compound, case, theory, highest single-atom vibrational wavenumber with all other atoms frozen [cm^-1]
α-quartz SiO2, "aluminum-on-silicon substitution next to an aluminum-on-silicon substitution, charge -1, C1 symmetry, atom: the defect's Al, with 4 O as neighbours", HSE06 at r²SCAN's lattice, 598